Relaxed structures from a DFT study of these cases:
- solid Pt(C8H11O2)2 (C8H11O2 has SMILES CC(=O)C1=C([O-])CCCC1); molecular crystal, hypothetical packing copied from the Pd analogue
- gaseous Pt(C8H11O2)2 (C8H11O2 has SMILES CC(=O)C1=C([O-])CCCC1); hypothetical packing copied from the Pd analogue

They can include metastable forms, forms that only their symmetry keeps from distorting, and reference structures, such as a clean host or a free molecule. Many lattices were held, and may come from another functional.

The crystal (Pt(C8H11O2)2), relaxed in rev-vdW-DF2 with the lattice free:
{"group": "Pbca", "cell": {"a": 6.664, "b": 15.956, "c": 13.83}, "sites": [["C", "8c", 0.0294, 0.5922, 0.3205], ["C", "8c", 0.0386, 0.73, 0.6389], ["C", "8c", 0.0867, 0.0547, 0.884], ["C", "8c", 0.1058, 0.5776, 0.6695], ["C", "8c", 0.1251, 0.2081, 0.9338], ["C", "8c", 0.1495, 0.5299, 0.3783], ["C", "8c", 0.1944, 0.1178, 0.9327], ["C", "8c", 0.1963, 0.661, 0.6378], ["H", "8c", 0.0041, 0.5702, 0.2459], ["H", "8c", 0.0263, 0.236, 0.7879], ["H", "8c", 0.0703, 0.2212, 0.0079], ["H", "8c", 0.0774, 0.5788, 0.7485], ["H", "8c", 0.1019, 0.7084, 0.1197], ["H", "8c", 0.1096, 0.6523, 0.3185], ["H", "8c", 0.12, 0.1017, 0.1466], ["H", "8c", 0.1758, 0.1764, 0.6851], ["H", "8c", 0.2192, 0.5281, 0.6574], ["H", "8c", 0.241, 0.7481, 0.925], ["H", "8c", 0.2424, 0.1543, 0.5641], ["O", "8c", 0.1413, 0.6086, 0.9825], ["O", "8c", 0.1923, 0.063, 0.4177], ["Pt", "4b", 0, 0, 0.5]]}

A free molecule (16 C, 22 H, 4 O and 1 Pt atoms), relaxed in rev-vdW-DF2:
43
pbc="F F F"
H 0.183 1.459 -4.081
H -0.66 3.027 -3.855
H -1.584 1.588 -4.314
H -0.183 -1.459 4.081
H 0.66 -3.027 3.855
H 1.584 -1.588 4.314
H -2.799 2.935 1.647
H -4.024 1.956 0.845
H 2.799 -2.935 -1.647
H 4.024 -1.956 -0.845
H -2.276 4.125 -2.439
H -3.111 2.787 -3.223
H 2.276 -4.125 2.439
H 3.111 -2.787 3.223
H -4.686 4.276 0.498
H -3.057 4.743 -0.026
H 4.686 -4.276 -0.498
H 3.057 -4.743 0.026
H -4.626 4.388 -2.003
H -4.817 2.699 -1.495
H 4.626 -4.388 2.003
H 4.817 -2.699 1.495
O -0.063 0.703 -1.851
O 0.063 -0.703 1.851
O -1.478 1.157 0.637
O 1.478 -1.157 -0.637
C -0.918 1.583 -2.258
C 0.918 -1.583 2.258
C -2.14 1.972 -0.121
C 2.14 -1.972 0.121
C -1.944 2.199 -1.5
C 1.944 -2.199 1.5
C -0.73 1.938 -3.712
C 0.73 -1.938 3.712
C -3.22 2.693 0.659
C 3.22 -2.693 -0.659
C -2.84 3.193 -2.235
C 2.84 -3.193 2.235
C -3.794 3.919 -0.042
C 3.794 -3.919 0.042
C -4.12 3.557 -1.485
C 4.12 -3.557 1.485
Pt 0 0 0
